Calculated properties

formula & symmetry & system & method & remark & complex binding energy for $\mathrm{S_{O}}^{6+}$ + $\mathrm{Ti_{Hf}}^{0}$ -> ($\mathrm{S_{O}}$-$\mathrm{Ti_{Hf}}$)$^{6+}$ (energy cost of separating the pair) [eV] \\
\hline
monoclinic HfO2 & P21/c & S on O's site next to Ti on Hf's site & r²SCAN & S_O–Ti_Hf(+6) may not be converged; the host may rearrange around S_O–Ti_Hf(+6); the host may rearrange around S_O(+6); S_O(+6) may not be converged & 1.12 \\